First-principles data

PtTe2/MoSe2 heterobilayer by r2SCAN+rVV10 → areal binding energy 15.8 meV Å⁻², interlayer spacing 3.61 Å, interface dipole Δ -0.0669 eV
BiTeCl/GaS heterobilayer by r2SCAN+rVV10 → areal binding energy 10.4 meV Å⁻², interlayer spacing 3.35 Å, interface dipole Δ 0.00953 eV
WTeSe/ZrS2 heterobilayer by r2SCAN+rVV10 → areal binding energy 15.9 meV Å⁻², interlayer spacing 3.36 Å, interface dipole Δ -0.146 eV
PtS2/Mo0.75W0.25S2 heterobilayer by r2SCAN+rVV10 → areal binding energy 16.1 meV Å⁻², interlayer spacing 3.39 Å, interface dipole Δ 0.00538 eV
BiOBr/PtO2 heterobilayer by r2SCAN+rVV10 → areal binding energy 13.4 meV Å⁻², interlayer spacing 3.07 Å, interface dipole Δ -0.0459 eV
MoTe2 on Mo0.5W0.5Se2 by r2SCAN+rVV10 → areal binding energy 17.2 meV Å⁻², interlayer spacing 3.73 Å, interface dipole Δ -0.0364 eV
HfS2 on PtTe2 by r2SCAN+rVV10 (remark: unreliable, as it has next to no gap) → areal binding energy 14.8 meV Å⁻², interlayer spacing 3.49 Å, interface dipole Δ 0.265 eV
MgAl2S4/PtO2 heterobilayer by r2SCAN+rVV10 → areal binding energy 14.9 meV Å⁻², interlayer spacing 3.08 Å, interface dipole Δ -0.0988 eV
SiH on HfNCl by r2SCAN+rVV10 → areal binding energy 8.34 meV Å⁻², interlayer spacing 2.66 Å, interface dipole Δ 0.0372 eV
MoS2 on WSeS by r2SCAN+rVV10 → areal binding energy 17.7 meV Å⁻², interlayer spacing 3.38 Å, interface dipole Δ 0.0190 eV
MoO3/MoSi2N4 heterobilayer by r2SCAN+rVV10 (remark: unreliable, as it has next to no gap) → areal binding energy 15.6 meV Å⁻², interlayer spacing 2.89 Å
ZrS2/WTeS heterobilayer by r2SCAN+rVV10 → areal binding energy 15.5 meV Å⁻², interlayer spacing 3.35 Å, interface dipole Δ 0.0440 eV
WSeS/ZrSe2 heterobilayer by r2SCAN+rVV10 → areal binding energy 15.6 meV Å⁻², interlayer spacing 3.39 Å, interface dipole Δ -0.0496 eV
ZrNBr on phosphorene by r2SCAN+rVV10 → areal binding energy 15.4 meV Å⁻², interlayer spacing 3.51 Å, interface dipole Δ -0.0876 eV
MoS2 on PtSTe by r2SCAN+rVV10 → areal binding energy 16.4 meV Å⁻², interlayer spacing 3.63 Å, interface dipole Δ 0.171 eV
BiTeI/WSi2N4 heterobilayer by r2SCAN+rVV10 → areal binding energy 14.3 meV Å⁻², interlayer spacing 3.51 Å, interface dipole Δ 0.0834 eV